First-principles data

* Cd₆Se₃Te₂S (space group P31m): PBEsol electron effective mass 0.06 electron masses
* Sn₂LaKO₆ (space group Imm2): BEEF-vdW formation energy -2.15 eV per atom
* BaAg2Al (space group R-3m), on the lattice of BaCu2Al: AM05 density of states within about 0.2 eV of the Fermi level 0.498 states/eV per atom, mean Fermi velocity 6.268 10⁵ m/s
* NbTaGe₂Si₂ (space group C2/m): HSE06 volume 15.3 Å³ per atom
* Nb₄Se₃S₅ (space group Cm): PBEsol+DMFT largest lasting moment of a d shell in the paramagnet 0.191 μB, largest instantaneous moment of a d shell 1.696 μB, mass enhancement of the quasiparticles 1.126
* Sc₂CS (space group I-42d): PBEsol volume 16.8 Å³ per atom
* Zr₃S₄Te₂ (space group P3m1), -3% biaxial strain in (0001), no Poisson relaxation: HSE06+D3(BJ) theoretical band gap 0.00 eV
* Al5P4Sb (space group R3m), -0.5% biaxial strain in the (0001) plane: PBEsol lowest optical phonon at the zone centre (negative if imaginary) 46.54 cm⁻¹, mean lattice thermal conductivity at 300 K 22.83 W/(m K), lattice thermal conductivity across the c axis at 300 K 30.44 W/(m K), mean lattice thermal conductivity at 300 K with a single isotope of each element 22.95 W/(m K)
* antiferroelectric KCN: vdW-DF-cx theoretical band gap 5.10 eV
* AlB2-type HfB₂ (space group P6/mmm), +3% [11-20] uniaxial strain, lateral dimensions fixed: rev-vdW-DF2 (remark: without LO-TO splitting) highest zone-center phonon 787 cm⁻¹
* Fe7Al2 (space group P-3m1): PBEsol+DMFT largest lasting moment of a d shell in the paramagnet 2.300 μB, largest instantaneous moment of a d shell 2.599 μB
* AuAg₂Na₃F₆ (space group C2/m), (001) plane strained biaxially by +1.6%: r2SCAN energy relative to the unstrained cell 1.290 meV/atom, mean in-plane stress, positive in tension 0.830 GPa
* Au5Ge (space group C2/m): PBEsol density of states within about 0.2 eV of the Fermi level 0.331 states/eV per atom, shear modulus (Hill average) 15.24 GPa, Young's modulus (Hill average) 44.22 GPa, Poisson's ratio (Hill average) 0.451, longitudinal speed of sound in a polycrystal 3.165 km/s, transverse speed of sound in a polycrystal 0.945 km/s
* W₃N₂ (space group R-3c): r2SCAN volume 11.4 Å³ per atom
* MoLaN₃ (space group Pmc2₁), +1.6% [010] uniaxial strain, lateral dimensions fixed: r2SCAN (remark: without LO-TO splitting) highest zone-center phonon 923 cm⁻¹
* Zn₂HgBeS₄ (space group R3m): mBEEF (remark: doubtful: it includes the strain energy of another functional's geometry) formation energy -0.70 eV per atom